Task: estimate the r²SCAN result for an O atom (bonded to 2 In, 1 Ga and 1 Zn; to 1 In, 1 Ga and 1 Zn without the defect; 3.99 Å from the defect) at an O vacancy holding one H (charge -1; as H on metal; the missing O was bonded to 1 In, 2 Ga and 1 Zn; nearest metals Ga at 2.0 Å, Zn at 2.0 Å, Ga at 2.2 Å, In at 2.4 Å and Zn at 3.3 Å) in amorphous-phase InGaZnO<sub>4</sub> (remark: such values missed their lab check; a learned potential made the glass; it may ionize in a larger cell; metals trap two of the electrons, and in HSE06 such forms are almost never as stable as charge +1).
Answer: oxygen-17 quadrupolar coupling C_Q 3.01 MHz and EFG tensor asymmetry 0.82